First-principles data

When the product complex of the gas-phase ligand exchange Ru(Me-amd)2(CO)2 + Al(CH3)3 → Ru(Me-amd)(CH3)(CO)2 + Al(Me-amd)(CH3)2 (singlet; Me-amd: N,N'-dimethylacetamidinate) is calculated with PW6B95-D3(BJ)//ωB97X-D3(BJ) (remark: not checked against measurements), the enthalpy relative to the separated reactants at 298 K is -178.5 kJ/mol.